MgCd2Se2Te in P3m1, (11-20) surface, 8.7 Å film
functional: WC
calculated band gap: 1.75 eV

W7Ag in Cmmm, (100) surface, 6.3 Å film
functional: DFT (PBEsol)
calculated band gap: 0.00 eV

L12 MnPt3 in Pm-3m, (311) surface, 4.7 Å film
functional: HSE06 hybrid DFT
calculated band gap: 0.00 eV

WMoIrAg(100) surface in Pmma, 8.9 Å thin film
functional: HSEsol
calculated band gap: 0.00 eV